the tetragonal Y2CoAl (1 1 0) surface (P4/mmm, no. 123) (4.8 Å thin film) was studied in PBEsol+SOC, where its density of states within about 0.2 eV of the Fermi level equals 1.339 states/eV per atom, its largest spin moment on one atom equals 0.929 μB and its largest orbital moment on one atom, in size equals 0.083 μB.
Within HSE06, the monoclinic NbVO5 (0 1 0) surface (P21/m, no. 11) (3.7 Å thin film) is found to have a computed band gap of 3.9 eV.
monoclinic Ga4Se3S (Cm, no. 8) was studied in rev-vdW-DF2, where its volume equals 24 Å³/atom.
Neutral Vac_P (next to 3 Cu) in hexagonal Sr2CoCuP2 (P-6m2, no. 187) (24 atoms per supercell) was studied in TM (remark: doubtful), where its net spin moment of the cell equals 3.62 μB.
orthorhombic Ca6SnSiO2 (Pmma, no. 51) was studied in PBE0, where its computed band gap equals 1.1 eV.
Within optPBE-vdW, the rhombohedral Fe2Co3Ni2 (11-20) surface (R3m, no. 160) (4.9 Å thin film) (remark: doubtful: it includes the strain energy of another functional's geometry) is found to have a surface energy of 2.4 J/m2.
Cd_Mg in trigonal SrMgAl4 (P-3m1, no. 164) (1/9 substitution) was studied in LDA (remark: doubtful), where its density of states within about 0.4 eV of the Fermi level equals 0.503 states/eV per atom.
orthorhombic NbTa4Mo4 (Imm2, no. 44) was studied in PBEsol, where its density of states within about 0.4 eV of the Fermi level equals 0.759 states/eV per atom, its shear modulus (Hill average) equals 88.11 GPa, its Young's modulus (Hill average) equals 235.0 GPa, its highest zone-centre vibration of the computed cell equals 239.4 cm⁻¹, its energy of mixing from NbMo8 and NbTa8 in the I4/mmm structure equals -130.2 meV/atom and its Poisson's ratio (Hill average) equals 0.334.
Neutral In_Rh in hexagonal Y3Rh3In2 (P63/mcm, no. 193) (32-atom cell, chemical potentials of the pure elements) was studied in SevenNet-0 (machine-learned potential), where its formation energy equals 1.4 eV.
Within PBEsol, a (110) film of ScHf3Pt2 (about 8 Å thick (on the ordered crystal's own axes), with Ti for the outermost Sc) is found to have a net magnetic moment of 0.1 μB/atom.
Within AM05, Hg substituting for In in MgLaZnIn (F-43m) (12.5% Hg) is found to have a computed gap between filled and empty levels of 0.000 eV.
Within PBEsol, monoclinic YScMn2CSi2 (Cm, no. 8) is found to have a volume of 14 Å³/atom.
orthorhombic Cd5ZnSe5Te (Pmm2, no. 25) was studied in HSE06, where its computed widest gap near the Fermi level equals 1.308 eV and its computed gap between filled and empty levels equals 1.308 eV.
Within HSE06, Zn_In in hexagonal Hf6RuIn2 (P-62m, no. 189) (1/6 substitution) is found to have a density of states within about 0.4 eV of the Fermi level of 0.769 states/eV per atom.
The (100) surface of BaAuAl2Ge (I4mm) (6.6 Å film) was studied in r²SCAN, where its mean distance to the nearest neighbour equals 2.762 Å, its distance between the film's outermost nuclei equals 4.696 Å and its shortest distance between two atoms equals 2.559 Å.
TaVGe (Imma) was studied in r²SCAN, where its elastic Debye temperature equals 394.1 K.
Within HSE12s, tetragonal Ba12Al2Zn (I4/m, no. 87) is found to have a volume of 53 Å³/atom.
Sb_Ge in monoclinic SnGeO3 (P21/c, no. 14) (1/8 substitution) was studied in LDA (remark: doubtful), where its net spin moment of the cell equals 0.153 μB and its largest spin moment on one atom equals 0.031 μB.
Within r²SCAN, the tetragonal SrYSe2F (1 0 1) surface (P4/nmm, no. 129) (7.8 Å thin film) is found to have an ionization energy of 4.2 eV.
Within PBEsol, Ge_Ga in rhombohedral Na3GaF6 (R-3, no. 148) (1/4 substitution) is found to have a net spin moment of the cell of 1 μB and a largest spin moment on one atom of 0.275 μB.
monoclinic Ba2Sr3CaO6 (C2, no. 5) was studied in MACE-MPA-0 (machine-learned potential), where its transverse speed of sound in a polycrystal equals 3.041 km/s and its elastic Debye temperature equals 380.6 K.
Within PBEsol, the rhombohedral HfZr2N (11-20) surface (R-3m, no. 166) (8.0 Å thin film) is found to have a density of states within about 0.2 eV of the Fermi level of 1.142 states/eV per atom.
the monoclinic HgGeSe (1 0 0) surface (P21/m, no. 11) (11.8 Å thin film) was studied in PBEsol, where its surface energy equals 0.3 J/m2.
Cu substituting for Ag in Pd2AgSe4 (I41/amd) (1 in 4) was studied in PBEsol, where its substitution energy equals -0.1 eV.
Within PBEsol, the monoclinic Ca2Cu2Si (0 1 0) surface (C2/c, no. 15) (11.0 Å thin film) is found to have a work function of 3.2 eV.
tetragonal TaSiTe (P4/nmm, no. 129) was studied in PET-OMat-S (machine-learned potential) (remark: doubtful: it includes the strain energy of another functional's geometry), where its formation energy equals -0.4 eV/atom.
Within HLE16, Mo_Sb in rhombohedral SnSb2Te4 (R-3m, no. 166) (1/8 substitution) is found to have a computed widest gap near the Fermi level of 0.466 eV and a computed gap between filled and empty levels of 0.466 eV.
orthorhombic SrO3 (Aea2, no. 41) was studied in r²SCAN, where its formation energy equals -1.6 eV/atom.
hexagonal MnCuGa (P-6m2, no. 187) was studied in AM05, where its computed band gap equals 0.0 eV.
tetragonal Fe3PtNi2 (P4/mmm, no. 123) was studied in SevenNet-0 (machine-learned potential), where its formation energy equals 0.0 eV/atom.
the monoclinic CuIrS2 (1 0 0) surface (C2/m, no. 12) (5.8 Å thin film) was studied in HSE06 (remark: doubtful: the cells may differ in a second way, such as a distortion that only some of them made, so their differences needn't come from the stated change), where its ionization energy equals 4.7 eV.
Within MVS, hexagonal NiTe is found to have a computed band gap of 0.0 eV.